DFT results

[DFT-PBE] InAlNSb (P3m1): density of states within about 0.2 eV of the Fermi level = 0.227 states/eV per atom
[DFT-PBEsol] fcc nickel, (111) facet, 16.2 Å film: density of states within about 0.2 eV of the Fermi level = 1.793 states/eV per atom, spin polarisation near the Fermi level = -80.27 %, largest spin moment on one atom = 0.709 μB
[DFT (LDA)] anatase-type ZrO2 (I41/amd), (110) surface, 5.6 Å film: surface energy = 1.66 J/m² [lab value: ZrO2 (monoclinic, P21/c): mean surface energy = 1.9 J/m² (surface enthalpy, derived from calorimetric data)]
[PBEsol+D3] MgZn₅O₆ (P31m), (10-10) facet, 14.6 Å film: electron affinity = 4.49 eV
[PBE0@PBE] arsenic telluride (C2/m), sheet, 1 layer: computed smallest direct gap = 1.835 eV [lab value: bulk As2Te3 (C2/m): band gap = 1.0 eV (298 K)]
[PBEsol+D3(BJ)] Cs₃Mg₃Br₅Cl₄ (P-1): hole mass (harmonic mean over directions) = 1.078 m_e, energy of mixing from CsMgCl3 and CsMgBr3 in the R-3m structure = 2.633 meV/atom
[PET-OMat-S (machine-learned potential)] Ti₂HgSn (Pmmm), (110) facet, 9.7 Å film: surface energy = 0.94 J/m²
[DFT-PBEsol] MgCaO2 (R-3m), In substituting for Ca, 1 in 7: computed widest gap near the Fermi level = 2.488 eV, computed gap between filled and empty levels = 0.000 eV
[HSE06@PBE] MgZnO₂ (P-6m2), (11-20) facet, 3.5 Å film: electron affinity = 3.18 eV
[DFT (LDA)] In4Al2AsSb5 (P3m1), Ge substituting for Sb (site 1 of 5), 1 in 15: computed gap between filled and empty levels = 0.000 eV
[DFT (LDA)] ZnGePAs (R3m), substitutional aluminum impurity at the zinc site, 1 in 7: substitution energy = -0.63 eV
[DFT-r2SCAN] titanium disulfide, sheet: ionization potential = 5.86 eV
[DFT (LDA)] SnGeSe2 (Pmc21): computed smallest direct gap = 0.825 eV
[PBE+D3(BJ)] CuBiOTe (P4/nmm), (100) facet, 4.0 Å film (remark: doubtful: it includes the strain energy of another functional's geometry): surface energy = 0.63 J/m²
[DFT-PBE] Be₄CuZn (F-43m): density of states within about 0.4 eV of the Fermi level = 0.153 states/eV per atom
[SevenNet-0 (machine-learned potential)] In2AlP2Sb (I4mm), (100) surface, 7.4 Å film: surface energy = 0.29 J/m²